When rock-salt LaSb in Fm-3m is calculated with DFT (PBEsol), the electronic density of states near the Fermi level (within about 0.2 eV) is 0.153 states/eV per atom and the mean Fermi speed is 5.193 10⁵ m/s.
When Ni$_3$Ag$_2$CuSn$_2$ in Pm (+0.5% biaxial strain in the (010) plane) is calculated with RPBE, the electronic density of states near the Fermi level (within about 0.2 eV) is 0.494 states/eV per atom.
We ran PBEsol+D3(BJ) on Ga2AsBi in P-4m2 (on the lattice of In2AsBi) and found that its electronic density of states near the Fermi level (within about 0.2 eV) is 0.494 states/eV per atom and its mean Fermi speed is 8.074 10⁵ m/s.
When SrAu$_5$ in P6/mmm is calculated with vdW-DF2 (remark: doubtful), the electronic density of states near the Fermi level (within about 0.2 eV) is 0.365 states/eV per atom.